Computed values

formula	space group	functional	atomic volume [A^3/atom]
Ga3PAsSb	Cm	PBEsol	23.5
Hf2TiSe6	C2/m	PBE+D3(BJ)	23.0
HfGe2N4	Fd-3m	PBE	11.4
Bi4S3Te3	C2/m	PBE+D3(BJ)	30.2